Simulation summary

* LaRhCu in Imma, no. 74: r²SCAN plasma frequency 3.24 eV, rms Fermi velocity 4.35 ×10⁵ m/s, resistivity times mean free path 21.2 ×10⁻¹⁶ Ω m², lowest plasma frequency 3.08 eV, highest plasma frequency 3.42 eV, resistivity times mean free path along best axis 20.1 ×10⁻¹⁶ Ω m²